Within transition-state theory on rev-vdW-DF2//r²SCAN+rVV10, the reaction Hf(NMe2)4 → C8H23HfN4* + H* (by C-H scission; Hf(NMe2)4 = tetrakis(dimethylamido)hafnium) at a full inhibitor layer of pyridine (bound by pyridine → C5H4N* + ½ H2; 4.6 per nm²) on clean Mo(110) (lateral cell area 1.54 nm², under 10 Pa of gas) (remark: not checked against measurements; a product has no bond to the surface, and might desorb; with estimated vibrations) is found to have a base-10 logarithm of the reverse rate coefficient in s⁻¹ at 250 °C of 0.8.
interstitial fluorine in amorphous indium gallium oxide (In:Ga = 2:1) (fluoride site in the -1 state, F–cation distances 1.98 Å (Ga) and 2.25 Å (In), E$_{F}$ at the CB edge, ref. ½F$_{2}$) was studied in DD-PBE0 (remark: a learned potential made the glass; not checked against measurements; one site in one model; includes a lasting rearrangement of the glass), where its charged-state formation energy (q = -1) equals -2.63 eV.
Ar migration by the interstitial mechanism in CuAl2 (I4/mcm) (in the fastest direction, along [001], under 1 bar of Ar, as if the solution stayed dilute and no compound formed) was studied in RPBE + harmonic transition-state theory on rescaled r²SCAN geometries and vibrations (remark: not checked against measurements; the small cell strains the interstitial, raising its energy; the small cell strains the saddle, raising its energy; one saddle of the network is mostly a move of host atoms, with an assumed prefactor), where its log₁₀[Φ/(atoms m⁻¹ s⁻¹)] at 100 °C equals -67.7, its log₁₀[Φ/(atoms m⁻¹ s⁻¹)] at 400 °C equals -30.9 and its log₁₀[Φ/(atoms m⁻¹ s⁻¹)] at 800 °C equals -13.8.
Within LAK on r²SCAN geometries, a Zn atom (bonded to 4 O; 3.15 Å from the defect) at interstitial H (charge +1; as a hydroxyl; nearest metals In at 2.5 Å, Zn at 2.6 Å, Zn at 2.8 Å, Ga at 2.9 Å and Zn at 3.2 Å) in low-density amorphous InGaZnO$_{4}$ (5.53 g/cm³) (remark: such values missed their lab check; a learned potential made the glass) is found to have a C_Q (e²qQ/h) of ⁶⁷Zn of 20.3 MHz.
Within r²SCAN+rVV10, NiCp2 adsorbed on amorphous SiO2 with 4.1 OH per nm² (molecular adsorbate, areal density 0.69 nm⁻²) (remark: one small patch, and a learned potential made the glass; the surface is metastable, as it has a lower form) is found to have a closest nonbonded contact between adsorbate C and surface H of 2.17 Å, a largest Ni-C bond length change, adsorbed minus free molecule of 0.016 Å and a largest C-C bond length change upon adsorption of 0.010 Å.
fluorine incorporated in place of oxygen in an amorphous oxide of In, Ga and Zn in the atomic ratio 1:1:2 (Fermi level at the conduction band edge, reference states ½F$_{2}$ and ½O$_{2}$, oxygen site with original nearest neighbors Zn (1.97 Å) and In (2.12, 2.17, 2.30 Å)) was studied in DFT (r2SCAN) (remark: a learned potential made the glass; not checked against measurements; one site in one model; includes a lasting rearrangement of the glass), where its charged-state formation energy (q = -1) equals 0.00 eV.
The reaction Ni(CH3COO)* + Cl* → Ni vacancy + NiCl(CH3COO)(g) at a top Ni atom (originally bonded to 5 Cl) on NiCl$_{2}$ (10-14) surface (1.44 nm² supercell) was studied in rev-vdW-DF2//r²SCAN+rVV10 (remark: not checked against measurements), where its desorption energy of the etching product equals 2.71 eV.
the reaction Ni(CH3C(CH2)CH3)Cl* → NiCl* + CH3C(CH2)CH3* on Al/Ni-terminated NiAl(110) was studied in RPBE//rev-vdW-DF2 (remark: only an estimate, as no saddle converged), where its energy barrier for the surface reaction from the adsorbed initial state equals 1.55 eV.
Interstitial Ir in beta-Si3N4 (P63/m) (net spin 1 μB at charge -2 and 0 μB at charge -3, in a metastable form at charge -2) was studied in DD-r²SCAN (remark: one charge is never the lowest (negative U)), where its ΔQ (-2/-3) equals 3.48 amu^½ Å and its ΔR$_{max}$ between charge states -2 and -3 equals 0.26 Å.
the aqueous cleavage of the Si-O bond of Si(OH)3-OH by acetic acid (3 added explicit waters, c(etchant) = 1 mol/L, along the associative path) was studied in ωB97M-V/SMD//B3LYP-D4 (remark: this method missed its lab check), where its ΔE$_{elec}$ of the reactant complex vs. separated reactants equals -44.5 kJ/mol, its E$_{elec}$ rel. to isolated reactants (TS1, Si-O formation/H transfer) equals 10.0 kJ/mol, its ΔE$_{el}$ (separated reactants → INT1 adduct) equals -13.4 kJ/mol, its ΔE$_{elec}$ of INT2 (adduct) vs. separated reactants equals -13.2 kJ/mol, its ΔE$_{elec}$ of the Si–O bond-breaking transition state TS2 vs. separated reactants equals -4.2 kJ/mol and its E$_{elec}$(PC) rel. to isolated reactants equals -28.6 kJ/mol.
Within PBEsol ΔSCF on r²SCAN+rVV10 geometries, a Cl atom (in Cl2HHfO; bonded to Hf) of the adsorbed product of the step O-HfCl3* + H2O → O-HfCl2(OH)* + HCl (earlier: HfCl4 binds at O-H and loses Cl as HCl) on hydroxylated monoclinic ZrO2(-111), with 4.5 bridging OH per nm² (coverage 0.75 per nm²) (remark: its lab check passed, but had no case like this; the product may have lower forms) is found to have a Cl 2p3/2 core-level binding energy (CLBE, from the surface's pre-adsorption vacuum level, aligned to one measured peak) of 203.15 eV.
diffusion of the Si self-interstitial along the coincidence interface of tetragonal MoSi2(110) with N-terminated TiN(111) (matched at 4:9 surface cells, rotated by 0.1°, TiN strained by 0.9% and 0.6%) was studied in DFT (r2SCAN) (remark: this method missed its lab check; an idealized interface), where its migration barrier E$_{m}$, [-111] direction equals 0.81 eV, its migration energy barrier for the in-plane direction perpendicular to [-111] equals 0.81 eV, its excess migration barrier over bulk for the easiest direction equals 0.39 eV and its migration barrier in the easiest direction minus the bulk's, plus the segregation energy equals -5.53 eV.
the (10-11) twin boundary in corundum Al2O3 was studied in DFT (r2SCAN) (remark: not checked against measurements; a lower structure may exist), where its grain-boundary energy, γ$_{GB}$ equals 1.222 J/m2 and its grain-boundary free volume per unit area equals 0.10 Å.
Within transition-state theory on rev-vdW-DF2//r²SCAN+rVV10, the reaction AsH3(g) → AsH2* + H* (dissociative adsorption) at the two atoms of one dimer (bare Ge and bare Ge) on 2×1 reconstruction of the clean Ge(001) surface (2.56 nm² supercell) (remark: r2SCAN+rVV10 missed its lab check on barriers) is found to have a log10(rate/s⁻¹) per free site from the gas at 1 Torr, 300 °C of 1.2, a log10(rate/s⁻¹) per free site from the gas at 1 Torr, 400 °C of 1.4, a log10(rate/s⁻¹) per free site from the gas at 1 Torr, 500 °C of 1.5, a log10(k/s⁻¹) from the adsorbed state at 300 °C of 6.7, a log10(k/s⁻¹) from the adsorbed state at 400 °C of 7.5 and a log10(k/s⁻¹) from the adsorbed state at 500 °C of 8.2.
A surface Ir atom (bonded to 9 Ir, and to Cl of the adsorbate; 1.2 Å below the adsorbate-free surface's top heavy atom; one of 2 alike) beside intact adsorbed WCl5 on Ir(111) surface with a 1/4 ML (2×2) oxygen overlayer in fcc hollow sites (θ = 0.98 nm⁻²) was studied in PBEsol ΔSCF on r²SCAN+rVV10 geometries (remark: its lab check passed, but had no case like this; a bond of the surface opens), where its Ir 4f7/2 binding energy (referenced to the Fermi level, calibrated to one measured line) equals 60.48 eV and its Ir 4f7/2 core-level shift with respect to the substrate line equals -0.33 eV.
A missing N atom in cubic BN (charge-state-specific ground-state geometry) was studied in hybrid DFT (HSE06) (remark: a charge isn't stable at this strain; not checked against measurements), where its ε(+1/0) − E$_{VBM}$ at +2% (001) biaxial strain, lowest-energy orientation equals 4.350 eV.
Within PBEsol ΔSCF on r²SCAN+rVV10 geometries, a surface N atom (bonded to 2 H, and to Si of the adsorbate; donating an H bond to Cl, donating an H bond to N; 1.4 Å above the adsorbate-free surface's top heavy atom) beside reacted SiH2Cl2 (split into ClH4NSi (with NH2 from the slab, with no bond to the surface) and Cl (on Si)) on NH$_{2}$/H-terminated Si(100)-(2×1) (one of each per dimer, all NH$_{2}$ on the same side of the dimer row) (θ = 0.85 nm⁻²) (remark: its lab check passed, but had no case like this; other products may be lower) is found to have a N 1s core-level binding energy (CLBE, from the surface's pre-adsorption vacuum level, aligned to one measured peak) of 402.71 eV.
Within DD-PBE0, H_i in a-In-Ga-Zn-O (In:Ga:Zn = 10:1:1) (sample #4 (177 atoms), Fermi level at the CBM, relative to ½H$_{2}$) (remark: a learned potential made the glass; the activation energy is too high, to judge by measurements) is found to have a ΔE$_{f}$(min) + ΔE$_{m}$(long-range) for charge state +1 of 0.17 eV.
Within transition-state theory on optB88-vdW//r²SCAN+rVV10, the reaction Ru(CO)3(tmm·H)* + H2 → Ru(CO)2(tmm·H)(H2)* + CO on OH-terminated a-TiO$_{2}$ (4.1 groups/nm²) following O–H* + Ru(tmm)(CO)$_{3}$(g) → O–Ru(CO)$_{3}$(tmm·H)* (lateral cell area 1.46 nm², under 10 Pa of gas) (remark: not checked against measurements; a lower path may exist; one patch of a glass that a learned potential made; with estimated vibrations) is found to have a log10(net TOF / s⁻¹) at 150 °C, without competing reactions of -14.3, a log10(net TOF / s⁻¹) at 250 °C, without competing reactions of -10.9, a log10(net TOF / s⁻¹) at 350 °C, without competing reactions of -8.6 and a log10(net TOF / s⁻¹) at 450 °C, without competing reactions of -7.0.
Within hybrid DFT (HSE06), the vacancy-P pair (v$_{\mathrm{Si}}$–P$_{\mathrm{Ge}}$) in zincblende Si$_{0.5}$Ge$_{0.5}$ (an ordered alloy, charge -1, spin 1, about C3v symmetry, nucleus: Ge with 4 Si at 2.40 to 2.42 Å, 4.12 Å from the atom with the most spin, mean of 6 alike) (remark: the ground state is unsure; the isotropic part lacks core polarization) is found to have a smallest-magnitude principal value of the ⁷³Ge hyperfine tensor of -3.96 MHz, a principal HFCC A(⁷³Ge), intermediate in magnitude of -4.08 MHz and a principal component of A(⁷³Ge) with the largest absolute value of -6.83 MHz.
Within RPBE ΔSCF on r²SCAN+rVV10 geometries, a Mo atom (bonded to 6 F) of intact adsorbed MoF6 on bare Co(0001) (coverage 1.19 per nm²) (remark: its lab check passed, but had no case like this; its calibration, in a metal, may not carry over; at best metastable, as a reacted form is lower; about the mean of a spin-split line; less sure for a transition metal in a compound) is found to have a Mo 3d5/2 binding energy (referenced to the Fermi level, calibrated to one measured line) of 229.99 eV.
The reaction Hf(NEtMe)4 → C12H31HfN4* + H* (by C-H scission; Hf(NEtMe)4 = tetrakis(ethylmethylamido)hafnium) on clean Ru(0001) (surface cell area 1.01 nm²) was studied in r²SCAN+rVV10 (remark: crowded by its periodic images), where its d$_{TS}$(C–H) of the bond cleaved in the reaction equals 1.52 Å, its minimum possible magnitude of the transition state's imaginary frequency equals 944 cm^-1 and its zero-point energy difference between the transition state and the separated reactants equals -0.16 eV.
A surface Hf atom (bonded to 5 O, and to O of the adsorbate; 0.9 Å below the adsorbate-free surface's top heavy atom; one of 2 alike) beside reacted H2O (split into OH (on Hf) and H (on O)) on clean monoclinic HfO$_{2}$(001) slab (θ = 0.95 nm⁻²) was studied in PBEsol ΔSCF on r²SCAN+rVV10 geometries (remark: its lab check passed, but had no case like this; the surface is metastable, as it has a lower form; other products may be lower; less sure for a transition metal in a compound), where its Hf 4f7/2 core-level shift with respect to the substrate line equals -0.07 eV.
the gas-phase reaction Zr(OMe)4 + H2O → Zr(OH)(OMe)3 + MeOH was studied in r²SCAN-D4//PBE0-D3(BJ) (remark: not checked against measurements), where its enthalpy of reaction at 298 K equals 10.4 kJ/mol.
The etch reaction LaF3(s) + Hhfac(g) → LaF2(hfac)(g) + HF(g) of bulk crystalline LaF$_{3}$ (P-3c1) was studied in rev-vdW-DF2//r²SCAN+rVV10 (remark: only r2SCAN+rVV10 has a lab check's verdict), where its overall reaction energy, normalised to the number of atoms removed equals 3.49 eV.
Within r²SCAN with semicore states, an O atom (bonded to 2 In and 1 Ga at 1.83 to 2.31 Å) in a-InGaO (In:Ga = 3:1) (quenched sample no. 1, free of defects) (remark: such values missed their lab check; a learned potential made the glass) is found to have a C_Q(¹⁷O) of 4.76 MHz.
ZrO$_{2}$ with the monoclinic P21/c structure and dual cation substitution by Gd (12.5%) and Ta (12.5%) (0 GPa, Zr$_{24}$Gd$_{4}$Ta$_{4}$O$_{64}$ quasirandom supercell, single configuration) was studied in DFT (r2SCAN) (remark: not checked against measurements), where its pseudocubic lattice parameter, shortest axis equals 5.169 Å, its intermediate-length cell edge in the pseudocubic setting equals 5.257 Å and its pseudocubic long-axis length equals 5.339 Å.
gaseous VO(NH2) (name: amidooxovanadium) was studied in ωB97M-V//ωB97X-D3(BJ), where its weight of V-centered 4s orbitals in the relaxed anion's excess-electron orbital equals 53 %, its weight of V-centered 3d orbitals in the relaxed anion's excess-electron orbital equals 24 %, its weight of O-centered 2p orbitals in the relaxed anion's excess-electron orbital equals 6 %, its excess-electron MO fraction outside the free atoms' occupied AO shells (optimized anion) equals 15 % and its r$_{rms}$ of the extra electron's orbital in the relaxed anion equals 2.0 Å.
an ordinary bond between two Si atoms near the boundary between SiO$_{2}$ and Si$_{0.75}$Ge$_{0.25}$(001) epitaxially strained to Si (1.6 Å into the Si0.75Ge0.25 from interface 1, total charge 0, reaction: among the atoms of Si-Si + H2O, a step that breaks Si-Si and O-H and forms Si-O, Si-H and Si-O) was studied in DFT (r2SCAN) (remark: one path at one site in one model; a more direct path may be much lower; not checked against measurements), where its relative energy of the transition state (zero: separated neutral site and H$_{2}$O gas molecule) equals 2.03 eV.
Within LC-ωPBE-D3(BJ)/SMD//B3LYP-D4, H$_{2}$SO$_{4}$-assisted hydrolysis of the Si–O bond in the SiO$_{2}$ cluster model Si(OH)$_{2}$F-OSiH$_{3}$ in aqueous solution (with 3 extra water molecules treated explicitly, 1 mol L⁻¹ preassembled etchant, via an associative pathway) (remark: this method missed its lab check; in ωB97M-V/SMD it lies below a neighboring minimum, so is no barrier from that side) is found to have a Gibbs free energy of TS3 (H transfer) relative to the separated reactants at 25 °C of 54.5 kJ/mol.
the gas-phase electron–AlHBr collision process yielding the AlBr⁺ fragment ion, a neutral H atom and 2 free electrons was studied in CCSD(T)//ωB97X-D3(BJ) (remark: not checked against measurements), where its thermochemical onset at 0 K equals 10.57 eV.
An O atom (bonded to 3 Ga; 2.32 Å from the defect) at interstitial H (charge +1; as a hydroxyl; nearest metals Ga at 2.4 Å, Ga at 2.6 Å, Ga at 2.6 Å, Ga at 3.1 Å and Ga at 3.4 Å) in Ga$_{2}$O$_{3}$ (amorphous) was studied in HSE06 on r²SCAN geometries (remark: such values missed their lab check; a learned potential made the glass; includes a lasting rearrangement of the glass), where its C_Q(¹⁷O) equals 5.91 MHz.